Calculated properties

| crystal | symmetry | system | method | remark | result |
|---|---|---|---|---|---|
| BaAl2SnO6 | R3 | - | MACE-MPA-0 (machine-learned potential) | - | lowest q = 0 optical phonon frequency ν_opt (minus sign if imaginary) 136.8 cm^-1 |
| In2AlGaSb3As | Amm2 | - | PBEsol | - | lowest q = 0 optical phonon frequency ν_opt (minus sign if imaginary) 31.65 cm^-1 |
| TiSiC2 | P63mc | -1.5% uniaxial strain along [1-100] | PBE | - | lowest q = 0 optical phonon frequency ν_opt (minus sign if imaginary) 95.42 cm^-1 |
| ordered Sb₂S₁.₅Te₁.₅ | C2/m | - | MACE-MPA-0+D3(BJ) (machine-learned potential) | - | lowest q = 0 optical phonon frequency ν_opt (minus sign if imaginary) -40.39 cm^-1 |
| ordered Sc₀.₅In₀.₅N | P4/mmm | on the lattice of ScGaN2 | SevenNet-0 (machine-learned potential) | - | lowest q = 0 optical phonon frequency ν_opt (minus sign if imaginary) 153.6 cm^-1 |
| AgLaOS | P3m1 | - | SevenNet-l3i5+D3(BJ) (machine-learned potential) | - | lowest q = 0 optical phonon frequency ν_opt (minus sign if imaginary) 33.58 cm^-1 |
| ordered PbHf₀.₅Zr₀.₅O₃ | P4mm | - | PBEsol | - | lowest q = 0 optical phonon frequency ν_opt (minus sign if imaginary) -80.35 cm^-1 |
| Hg₂MgO₃ | Cmc2₁ | - | MACE-MPA-0 (machine-learned potential) | - | lowest q = 0 optical phonon frequency ν_opt (minus sign if imaginary) 37.46 cm^-1 |
| ordered Hg₀.₇₅Zn₀.₂₅Te | P-4m2 | +2.4% biaxial strain in the (001) plane, other dimensions held | PET-OMAD-S (machine-learned potential) | - | lowest q = 0 optical phonon frequency ν_opt (minus sign if imaginary) 19.61 cm^-1 |
| MoS₂ | - | free-standing 2D crystal | PET-OMAD-S (machine-learned potential) | - | lowest q = 0 optical phonon frequency ν_opt (minus sign if imaginary) 266.1 cm^-1 |
| Zn₂Ge | Fm-3m | - | LDA | - | lowest q = 0 optical phonon frequency ν_opt (minus sign if imaginary) 126.1 cm^-1 |
| Sr₆CGeO₂ | Imm2 | - | MACE-MPA-0 (machine-learned potential) | - | lowest q = 0 optical phonon frequency ν_opt (minus sign if imaginary) -35.07 cm^-1 |
| CuPdLa₂Sb₄ | P-4m2 | - | PET-MAD-S 1.6 (machine-learned potential) | - | lowest q = 0 optical phonon frequency ν_opt (minus sign if imaginary) 28.79 cm^-1 |
| Sc₂InN₃ | P-3m1 | on the lattice of YSc2N3 | PBE | - | lowest q = 0 optical phonon frequency ν_opt (minus sign if imaginary) 94.81 cm^-1 |
| AlGa₂As₃ | Imm2 | +0.8% uniaxial strain along [010] | GFN1-xTB (tight binding) | - | lowest q = 0 optical phonon frequency ν_opt (minus sign if imaginary) 61.36 cm^-1 |
| half-Heusler BiMgLi | F-43m | - | PBEsol | - | lowest q = 0 optical phonon frequency ν_opt (minus sign if imaginary) 200.5 cm^-1 |
| TiW₂Ta | Pmmm | - | PET-MAD-S 1.6 (machine-learned potential) | - | lowest q = 0 optical phonon frequency ν_opt (minus sign if imaginary) 113.5 cm^-1 |
| SnZr3SSe7 | P3m1 | - | PET-OMat-S+D3(BJ) (machine-learned potential) | - | lowest q = 0 optical phonon frequency ν_opt (minus sign if imaginary) 19.55 cm^-1 |
| NbP | I4₁md | - | PBE | - | lowest q = 0 optical phonon frequency ν_opt (minus sign if imaginary) 179.3 cm^-1 |
| WGe₂ | I4/mmm | - | PBEsol | - | lowest q = 0 optical phonon frequency ν_opt (minus sign if imaginary) 171.2 cm^-1 |
| Mg₃STe₂ | P3m1 | - | PBEsol | - | lowest q = 0 optical phonon frequency ν_opt (minus sign if imaginary) 30.82 cm^-1; ε_∞ (isotropic average) 5.263; n_∞ (orientational average) 2.294 |
| ordered SnS₀.₅Se₁.₅ | C2 | - | PET-OMat-S (machine-learned potential) | doubtful: it relaxed to a cell whose proportions differ from the given one's by over 8% | lowest q = 0 optical phonon frequency ν_opt (minus sign if imaginary) 32.69 cm^-1 |
| ordered PbZr₀.₅Ti₀.₅O₃ | Pmm2 | +1% biaxial strain in the (001) plane | PBEsol | - | lowest q = 0 optical phonon frequency ν_opt (minus sign if imaginary) -65.04 cm^-1 |
| ordered Zr₀.₂₅Ti₀.₇₅WSi₂ | Pm | - | MACE-MPA-0 (machine-learned potential) | doubtful: it relaxed to a cell whose proportions differ from the given one's by over 8% | lowest q = 0 optical phonon frequency ν_opt (minus sign if imaginary) 76.52 cm^-1 |
| SrSb2O6 | P-31m | on the lattice of CaSb2O6 | PBEsol | - | lowest q = 0 optical phonon frequency ν_opt (minus sign if imaginary) 124.6 cm^-1; ε_∞ (isotropic average) 3.563; n_∞ (orientational average) 1.887; linear birefringence (e-ray index minus o-ray index) -0.170 |
| Cu2PbGeS4 | I-4 | +2.4% biaxial strain in the (001) plane | PET-MAD-S 1.6 (machine-learned potential) | - | lowest q = 0 optical phonon frequency ν_opt (minus sign if imaginary) 39.71 cm^-1 |
| CuMgO₂ | P-6m2 | - | PET-OMat-S (machine-learned potential) | - | lowest q = 0 optical phonon frequency ν_opt (minus sign if imaginary) 183.8 cm^-1 |
| ordered Si₀.₁₂₅Ge₀.₈₇₅ | P3m1 | -1.5% uniaxial strain along [0001] | PET-OMAD-S (machine-learned potential) | - | lowest q = 0 optical phonon frequency ν_opt (minus sign if imaginary) 50.25 cm^-1 |
| ordered CsPbBr₁.₅I₁.₅ | Pmmm | - | PBE | - | lowest q = 0 optical phonon frequency ν_opt (minus sign if imaginary) -39.32 cm^-1 |
| PaOBr₃ | C2/m | - | CHGNet 0.3.0+D3(BJ) (machine-learned potential) | - | lowest q = 0 optical phonon frequency ν_opt (minus sign if imaginary) 16.94 cm^-1 |
| ZnSnN2 | R3m | - | PBEsol | - | lowest q = 0 optical phonon frequency ν_opt (minus sign if imaginary) 91.33 cm^-1 |
| ScSnSbS₄ | I-4m2 | - | PET-OMAD-S (machine-learned potential) | - | lowest q = 0 optical phonon frequency ν_opt (minus sign if imaginary) -63.30 cm^-1 |